Calculated properties

HSE06 run on rhombohedral CuGeSbTe (R3m, No. 160) finished: computed band gap = 0.00 eV
PBEsol0 run on tetragonal hafnium(IV) chloride (I-42m, No. 121) finished: computed band gap = 7.05 eV
PBEsol run on CaTaIr2Al (I-4m2), on the lattice of CaZrIr2Al finished: computed band gap = 0.00 eV
HSE06 run on trigonal SrCo2P2 (P3221, No. 154), constrained to the SrIr2P2 lattice finished: computed band gap = 0.63 eV
OFR2 run on Cu4HgO5 (I4/m) finished: computed band gap = 0.00 eV
PBEsol run on hexagonal NbPdGe (P-6m2, No. 187), constrained to the HfPdGe lattice finished: computed band gap = 0.00 eV
vdW-DF-C09 run on IrPtRu2Ni4Si4 (I4mm) finished: computed band gap = 0.00 eV
HSE06 run on Rh4IrPtCu6 (Cm) finished: computed band gap = 0.00 eV